Calculations on an isolated neutral C–Re atom pair (lowest electronic state found, head-on collision, by centre-of-mass energy) with scalar-relativistic ωB97M-V (remark: not checked against measurements; lacks spin-orbit coupling, which matters here) yield a minimum interatomic separation R_min in a collision at 1 eV of 1.316 angstrom, a minimum interatomic separation R_min in a collision at 3 eV of 1.277 angstrom, a minimum interatomic separation R_min in a collision at 10 eV of 1.184 angstrom, a minimum interatomic separation R_min in a collision at 30 eV of 1.040 angstrom and a minimum interatomic separation R_min in a collision at 100 eV of 0.839 angstrom.

With HSE, we obtain for hafnium at the lead position in Pb2ZrTiO6 [#160] (on the 3a site with 9 O neighbours at a mean 2.77 Å) (remark: a lower state may be missing; a further charge may be stable) a q_max (stable charge states) of 2 e and a lowest thermodynamically stable charge state of 0.00 e.